Computed values

## amorphous InGaO_x (In/Ga = 1/2), O atom (bonded to 1 In and 2 Ga; to 2 In and 2 Ga without the defect; 2.13 Å from the defect) at an O vacancy (charge 0; the missing O was bonded to 1 In and 2 Ga; nearest metals In at 1.6 Å, Ga at 1.7 Å, Ga at 2.4 Å, Ga at 3.2 Å and Ga at 3.7 Å)
r²SCAN results
remark: not checked against measurements; a learned potential made the glass; with the core hole its sign may differ
ΔE<sub>B</sub>(O 1s, initial state) with respect to the pristine-film O average: -0.17 eV
initial-state oxygen 1s core-electron binding energy minus that of the same atom without the defect: -0.08 eV

## amorphous multicomponent oxide with In, Ga and Zn cations in a mole ratio of 2:1:3, O atom (bonded to 2 In and 2 Zn; 2.54 Å from the defect) at two interstitial H from a split H2 (charge 0; as one H on metal and a hydroxyl; the metals nearest to either H are Zn at 1.7 Å, Zn at 1.8 Å, Zn at 2.2 Å, In at 2.6 Å and In at 2.8 Å)
r²SCAN results
remark: not checked against measurements; a learned potential made the glass; with the core hole its sign may differ
ΔE<sub>B</sub>(O 1s, initial state) with respect to the pristine-film O average: 0.28 eV
initial-state oxygen 1s core-electron binding energy minus that of the same atom without the defect: 0.02 eV

## amorphous InZnO_x (In/Zn = 5/1), O atom (neighbours In at 2.10 Å (which has 6 O), In at 2.11 Å (5 O), In at 2.14 Å (6 O); 2.56 Å from the defect) at an O vacancy holding two H (charge 0; as two H on metals; the missing O was bonded to 3 In; nearest metals In at 2.0 Å, In at 2.3 Å, In at 2.5 Å, Zn at 2.9 Å and In at 3.4 Å)
r²SCAN results
remark: not checked against measurements; a learned potential made the glass; with the core hole its sign may differ
ΔE<sub>B</sub>(O 1s, initial state) with respect to the pristine-film O average: -0.81 eV
initial-state oxygen 1s core-electron binding energy minus that of the same atom without the defect: -0.91 eV

## amorphous InGaO_x (In/Ga = 3/1), O atom (bonded to 2 In and 1 Ga; 2.39 Å from the defect) at interstitial H (charge -1; as H on metal; nearest metals In at 1.8 Å, Ga at 2.1 Å, In at 2.7 Å, In at 2.9 Å and In at 3.3 Å)
r²SCAN results
remark: not checked against measurements; a learned potential made the glass; usually not the lowest form at this charge; without the cell's charged background, about 0.2 eV higher per unit of positive charge; with the core hole its sign may differ
ΔE<sub>B</sub>(O 1s, initial state) with respect to the pristine-film O average: -0.29 eV
initial-state oxygen 1s core-electron binding energy minus that of the same atom without the defect: -0.34 eV

## amorphous In-Zn oxide (In:Zn = 1:1), O atom (bonded to 3 In and 1 Zn; 3.03 Å from the defect) at an O vacancy with one H 4.6 Å away (charge -1; as H on metal; the missing O was bonded to 3 In and 1 Zn; the metals nearest to the vacant site are In at 1.7 Å, In at 2.3 Å, In at 2.5 Å, In at 2.5 Å and Zn at 3.5 Å)
r²SCAN results
remark: not checked against measurements; a learned potential made the glass; it may ionize in a larger cell; metals trap two of the electrons, and in HSE06 such forms are almost never as stable as charge +1; without the cell's charged background, about 0.2 eV higher per unit of positive charge; with the core hole its sign may differ
ΔE<sub>B</sub>(O 1s, initial state) with respect to the pristine-film O average: -0.29 eV
initial-state oxygen 1s core-electron binding energy minus that of the same atom without the defect: -0.60 eV

## glassy InGaZnO<sub>4</sub>, O atom (bonded to 2 In and 2 Zn; 2.65 Å from the defect) at an O vacancy with one H 2.7 Å away (charge -1; as H on metal; the missing O was bonded to 1 In and 2 Zn; the metals nearest to the vacant site are Zn at 1.2 Å, Zn at 1.8 Å, In at 2.3 Å, Ga at 2.9 Å and Ga at 2.9 Å)
r²SCAN results
remark: not checked against measurements; a learned potential made the glass; metals trap two of the electrons, and in HSE06 such forms are almost never as stable as charge +1; without the cell's charged background, about 0.2 eV higher per unit of positive charge; with the core hole its sign may differ
ΔE<sub>B</sub>(O 1s, initial state) with respect to the pristine-film O average: -0.36 eV
initial-state oxygen 1s core-electron binding energy minus that of the same atom without the defect: -0.08 eV

## amorphous multicomponent oxide with In, Ga and Zn cations in a mole ratio of 4:1:1, O atom (bonded to 4 In; 3.70 Å from the defect) at interstitial H (charge +1; as a hydroxyl; nearest metals In at 2.6 Å, In at 2.7 Å, In at 2.7 Å, In at 3.0 Å and In at 3.1 Å)
r²SCAN results
remark: not checked against measurements; a learned potential made the glass; without the cell's charged background, about 0.2 eV higher per unit of positive charge; with the core hole its sign may differ
ΔE<sub>B</sub>(O 1s, initial state) with respect to the pristine-film O average: 0.14 eV
initial-state oxygen 1s core-electron binding energy minus that of the same atom without the defect: 0.08 eV

## amorphous InZnO_x (In/Zn = 2/1), O atom (bonded to 1 In and 3 Zn; 3.43 Å from the defect) at an O vacancy holding one H (charge +1; as H on metal; the missing O was bonded to 3 In and 1 Zn; nearest metals In at 2.1 Å, Zn at 2.4 Å, In at 2.6 Å, In at 2.7 Å and In at 3.0 Å)
r²SCAN results
remark: not checked against measurements; a learned potential made the glass; includes a lasting rearrangement of the glass; without the cell's charged background, about 0.2 eV higher per unit of positive charge; with the core hole its sign may differ
ΔE<sub>B</sub>(O 1s, initial state) with respect to the pristine-film O average: 0.17 eV
initial-state oxygen 1s core-electron binding energy minus that of the same atom without the defect: 0.16 eV

## amorphous In-Ga-Zn oxide (In:Ga:Zn = 1:4:1), O atom (bonded to 2 Ga and 1 Zn; to 2 Ga without the defect; 3.93 Å from the defect) at an O vacancy with one H 2.5 Å away (charge +1; as H on metal; the missing O was bonded to 3 Ga; the metals nearest to the vacant site are Ga at 1.8 Å, Ga at 2.2 Å, Ga at 2.3 Å, Zn at 2.8 Å and Ga at 3.1 Å)
r²SCAN results
remark: not checked against measurements; a learned potential made the glass; without the cell's charged background, about 0.2 eV higher per unit of positive charge; with the core hole its sign may differ
ΔE<sub>B</sub>(O 1s, initial state) with respect to the pristine-film O average: -0.18 eV
initial-state oxygen 1s core-electron binding energy minus that of the same atom without the defect: 0.24 eV

## amorphous Ga-Zn oxide (Ga:Zn = 1:1), O atom (bonded to 2 Ga and 1 Zn; 2.73 Å from the defect) at an O vacancy holding one H (charge -1; as H on metal; the missing O was bonded to 2 Ga and 1 Zn; nearest metals Ga at 1.2 Å, Ga at 1.8 Å, Zn at 2.1 Å, Ga at 3.4 Å and Ga at 3.7 Å)
r²SCAN results
remark: not checked against measurements; a learned potential made the glass; metals trap two of the electrons; without the cell's charged background, about 0.2 eV higher per unit of positive charge; with the core hole its sign may differ
ΔE<sub>B</sub>(O 1s, initial state) with respect to the pristine-film O average: 0.11 eV
initial-state oxygen 1s core-electron binding energy minus that of the same atom without the defect: 0.19 eV

## amorphous In-Ga-Zn oxide (In:Ga:Zn = 5:1:6), O atom (bonded to 1 In and 3 Zn; 3.08 Å from the defect) at interstitial H (charge -1; as H on metal; nearest metals Zn at 1.6 Å, In at 2.0 Å, In at 3.3 Å, In at 3.3 Å and Zn at 3.4 Å)
r²SCAN results
remark: not checked against measurements; a learned potential made the glass; usually not the lowest form at this charge; without the cell's charged background, about 0.2 eV higher per unit of positive charge; with the core hole its sign may differ
ΔE<sub>B</sub>(O 1s, initial state) with respect to the pristine-film O average: -0.30 eV
initial-state oxygen 1s core-electron binding energy minus that of the same atom without the defect: -0.03 eV

## amorphous InZnO_x (In/Zn = 1/5), O atom (bonded to 4 Zn; 3.47 Å from the defect) at an O vacancy (charge +2; the missing O was bonded to 1 In and 3 Zn; nearest metals Zn at 1.7 Å, Zn at 1.9 Å, Zn at 2.5 Å, In at 2.7 Å and Zn at 3.3 Å)
r²SCAN results
remark: not checked against measurements; a learned potential made the glass; includes a lasting rearrangement of the glass; without the cell's charged background, about 0.2 eV higher per unit of positive charge; with the core hole its sign may differ
ΔE<sub>B</sub>(O 1s, initial state) with respect to the pristine-film O average: 0.46 eV
initial-state oxygen 1s core-electron binding energy minus that of the same atom without the defect: 0.29 eV

## amorphous multicomponent oxide with In, Ga and Zn cations in a mole ratio of 1:1:4, O atom (bonded to 2 In and 2 Zn; 2.98 Å from the defect) at an O vacancy with one H 3.6 Å away (charge -1; as H on metal; the missing O was bonded to 2 In and 2 Zn; the metals nearest to the vacant site are In at 1.8 Å, In at 2.1 Å, Zn at 2.3 Å, Zn at 2.4 Å and In at 3.5 Å)
r²SCAN results
remark: not checked against measurements; a learned potential made the glass; it may ionize in a larger cell; metals trap two of the electrons, and in HSE06 such forms are almost never as stable as charge +1; without the cell's charged background, about 0.2 eV higher per unit of positive charge; with the core hole its sign may differ
ΔE<sub>B</sub>(O 1s, initial state) with respect to the pristine-film O average: -0.56 eV
initial-state oxygen 1s core-electron binding energy minus that of the same atom without the defect: 0.09 eV

## amorphous InZnO_x (In/Zn = 1/3), O atom (bonded to 1 In and 3 Zn; 3.04 Å from the defect) at interstitial H (charge -1; as H on metal; nearest metals Zn at 1.6 Å, In at 1.9 Å, Zn at 2.4 Å, Zn at 3.1 Å and Zn at 3.4 Å)
r²SCAN results
remark: not checked against measurements; a learned potential made the glass; usually not the lowest form at this charge; without the cell's charged background, about 0.2 eV higher per unit of positive charge; with the core hole its sign may differ
ΔE<sub>B</sub>(O 1s, initial state) with respect to the pristine-film O average: -0.03 eV
initial-state oxygen 1s core-electron binding energy minus that of the same atom without the defect: 0.02 eV

## glassy Ga<sub>2</sub>O<sub>3</sub>, O atom (bonded to 3 Ga; 3.63 Å from the defect) at an O vacancy with one H 2.5 Å away (charge -1; as H on metal; the missing O was bonded to 3 Ga; the metals nearest to the vacant site are Ga at 1.1 Å, Ga at 1.6 Å, Ga at 2.5 Å, Ga at 3.1 Å and Ga at 3.4 Å)
r²SCAN results
remark: not checked against measurements; a learned potential made the glass; metals trap two of the electrons; without the cell's charged background, about 0.2 eV higher per unit of positive charge; with the core hole its sign may differ
ΔE<sub>B</sub>(O 1s, initial state) with respect to the pristine-film O average: -0.54 eV
initial-state oxygen 1s core-electron binding energy minus that of the same atom without the defect: 0.09 eV

## amorphous multicomponent oxide with In, Ga and Zn cations in a mole ratio of 10:1:1, O atom (neighbours In at 2.15 Å (which has 5 O), In at 2.23 Å (5 O), In at 2.29 Å (6 O), In at 2.33 Å (5 O)), defect-free, quenched sample 6
r²SCAN results
remark: not checked against measurements; a learned potential made the glass
ΔE<sub>B</sub>(O 1s, initial state) with respect to the pristine-film O average: 0.34 eV

## amorphous InGaO_x (In/Ga = 1/1), O atom (bonded to 3 Ga; 2.75 Å from the defect) at an O vacancy holding two H (charge 0; as two H on metals; the missing O was bonded to 3 Ga; nearest metals Ga at 1.6 Å, Ga at 2.1 Å, Ga at 2.4 Å, In at 3.3 Å and Ga at 3.4 Å)
r²SCAN results
remark: not checked against measurements; a learned potential made the glass; includes a lasting rearrangement of the glass; with the core hole its sign may differ
ΔE<sub>B</sub>(O 1s, initial state) with respect to the pristine-film O average: 0.43 eV
initial-state oxygen 1s core-electron binding energy minus that of the same atom without the defect: -0.06 eV

## amorphous GaZnO_x (Ga/Zn = 2/1), O atom (bonded to 2 Ga and 1 Zn; 3.56 Å from the defect) at an O vacancy (charge +2; the missing O was bonded to 2 Ga and 2 Zn; nearest metals Ga at 2.1 Å, Zn at 2.2 Å, Ga at 2.4 Å, Ga at 3.5 Å and Zn at 3.5 Å)
r²SCAN results
remark: not checked against measurements; a learned potential made the glass; includes a lasting rearrangement of the glass; without the cell's charged background, about 0.2 eV higher per unit of positive charge; with the core hole its sign may differ
ΔE<sub>B</sub>(O 1s, initial state) with respect to the pristine-film O average: 0.63 eV
initial-state oxygen 1s core-electron binding energy minus that of the same atom without the defect: -0.17 eV

## amorphous In-Ga-Zn oxide (In:Ga:Zn = 1:3:2), O atom (bonded to 1 In, 1 Ga and 1 Zn; 2.67 Å from the defect) at an O vacancy holding one H (charge -1; as H on metal; the missing O was bonded to 2 Ga and 1 Zn; nearest metals Ga at 1.5 Å, Ga at 1.7 Å, Zn at 2.3 Å, Ga at 3.2 Å and Ga at 3.3 Å)
r²SCAN results
remark: not checked against measurements; a learned potential made the glass; metals trap two of the electrons, and in HSE06 such forms are almost never as stable as charge +1; without the cell's charged background, about 0.2 eV higher per unit of positive charge; with the core hole its sign may differ
ΔE<sub>B</sub>(O 1s, initial state) with respect to the pristine-film O average: -0.29 eV
initial-state oxygen 1s core-electron binding energy minus that of the same atom without the defect: -0.24 eV

## amorphous multicomponent oxide with In, Ga and Zn cations in a mole ratio of 3:2:1, O atom (bonded to 2 In, 1 Ga and 1 Zn; 3.51 Å from the defect) at an O vacancy (charge 0; the missing O was bonded to 1 In, 1 Ga and 1 Zn; nearest metals Zn at 1.5 Å, Ga at 1.7 Å, In at 2.5 Å, In at 3.1 Å and Ga at 3.4 Å)
r²SCAN results
remark: not checked against measurements; a learned potential made the glass; with the core hole its sign may differ
ΔE<sub>B</sub>(O 1s, initial state) with respect to the pristine-film O average: 0.51 eV
initial-state oxygen 1s core-electron binding energy minus that of the same atom without the defect: -0.02 eV

## amorphous multicomponent oxide with In, Ga and Zn cations in a mole ratio of 1:2:1, O atom (bonded to 2 In and 2 Ga; 2.71 Å from the defect) at interstitial H (charge -1; as H on metal; nearest metals Zn at 1.6 Å, Ga at 1.8 Å, Ga at 2.6 Å, Ga at 3.2 Å and In at 3.2 Å)
r²SCAN results
remark: not checked against measurements; a learned potential made the glass; usually not the lowest form at this charge; includes a lasting rearrangement of the glass; without the cell's charged background, about 0.2 eV higher per unit of positive charge; with the core hole its sign may differ
ΔE<sub>B</sub>(O 1s, initial state) with respect to the pristine-film O average: 0.14 eV
initial-state oxygen 1s core-electron binding energy minus that of the same atom without the defect: -0.53 eV

## amorphous multicomponent oxide with In, Ga and Zn cations in a mole ratio of 3:1:1, O atom (bonded to 2 In and 2 Zn; 3.93 Å from the defect) at an O vacancy holding one H (charge +1; as H on metal; the missing O was bonded to 2 In and 2 Zn; nearest metals Zn at 1.7 Å, Zn at 1.8 Å, In at 2.5 Å, In at 2.7 Å and Zn at 3.6 Å)
r²SCAN results
remark: not checked against measurements; a learned potential made the glass; without the cell's charged background, about 0.2 eV higher per unit of positive charge; with the core hole its sign may differ
ΔE<sub>B</sub>(O 1s, initial state) with respect to the pristine-film O average: -0.85 eV
initial-state oxygen 1s core-electron binding energy minus that of the same atom without the defect: 0.04 eV

## amorphous multicomponent oxide with In, Ga and Zn cations in a mole ratio of 2:3:1, O atom (bonded to 1 In, 1 Ga and 2 Zn; 3.69 Å from the defect) at an O vacancy holding one H (charge -1; as H on metal; the missing O was bonded to 1 In, 2 Ga and 1 Zn; nearest metals Zn at 1.6 Å, Ga at 2.0 Å, Ga at 2.1 Å, In at 2.5 Å and Ga at 2.9 Å)
r²SCAN results
remark: not checked against measurements; a learned potential made the glass; it may ionize in a larger cell; metals trap two of the electrons, and in HSE06 such forms are almost never as stable as charge +1; without the cell's charged background, about 0.2 eV higher per unit of positive charge; with the core hole its sign may differ
ΔE<sub>B</sub>(O 1s, initial state) with respect to the pristine-film O average: -0.02 eV
initial-state oxygen 1s core-electron binding energy minus that of the same atom without the defect: -0.07 eV

## amorphous InGaO_x (In/Ga = 1/5), O atom (bonded to 3 Ga; 3.26 Å from the defect) at interstitial H (charge +1; as a hydroxyl; nearest metals Ga at 2.3 Å, Ga at 2.6 Å, Ga at 2.8 Å, Ga at 2.8 Å and Ga at 2.8 Å)
r²SCAN results
remark: not checked against measurements; a learned potential made the glass; without the cell's charged background, about 0.2 eV higher per unit of positive charge; with the core hole its sign may differ
ΔE<sub>B</sub>(O 1s, initial state) with respect to the pristine-film O average: 0.59 eV
initial-state oxygen 1s core-electron binding energy minus that of the same atom without the defect: 0.19 eV